Calculated properties

Formula & Space group & Case & Theory & Result \\
\hline
MgV4AlC2 & P-6m2 & (11-20) surface, 5.8 Å film & r2SCAN+D3(BJ) & density of states within about 0.2 eV of the Fermi level 0.676 states/eV per atom \\
Mo4Nb & - & (010) thin film, approximately 9 Å thick, {110} in cubic notation, with tungsten replacing the outermost molybdenum & DFT (LDA) & density of states within about 0.2 eV of the Fermi level 0.768 states/eV per atom \\
MoPt5V4(1 1 0) surface & P4/mmm & thickness t = 7.6 Å & hybrid DFT (HSE06) & density of states within about 0.2 eV of the Fermi level 0.803 states/eV per atom \\
C3Hf2V(1 1 0) surface & I4/mmm & thickness t = 9.0 Å & HSE12s & density of states within about 0.2 eV of the Fermi level 0.224 states/eV per atom \\
CaLa2Ir & R-3m & - & DFT-PBEsol & density of states within about 0.2 eV of the Fermi level 1.046 states/eV per atom; mean Fermi velocity 2.967 10⁵ m/s; shear modulus (Hill average) 11.00 GPa; Young's modulus (Hill average) 28.49 GPa; elastic constant C11 54.03 GPa; elastic constant C12 20.05 GPa \\
CuGaY2 & - & (110) thin film, around 7 Å in thickness & rev-vdW-DF2 & density of states within about 0.2 eV of the Fermi level 0.740 states/eV per atom \\
Al2MoW(1 1 0) surface & P4mm & thickness t = 4.6 Å & DFT (LDA) & density of states within about 0.2 eV of the Fermi level 0.400 states/eV per atom \\
Ag2Ge2LaSr(11-20) surface & P-3m1 & thickness t = 9.1 Å & r2SCAN+SOC & density of states within about 0.2 eV of the Fermi level 0.638 states/eV per atom \\